{"compound": "cubic Ag3CrFO4", "space_group": "P-43m", "method": "DFT-r2SCAN", "nearest-neighbour Cr–O distance [Å]": 1.65, "nearest-neighbour Ag–O distance [Å]": 2.41, "nearest-neighbour Ag–F distance [Å]": 2.52}
{"compound": "Eu2VO4", "space_group": "C2/m", "method": "r²SCAN+U", "nearest-neighbour V–O distance [Å]": 1.88, "nearest-neighbour Eu–O distance [Å]": 2.34}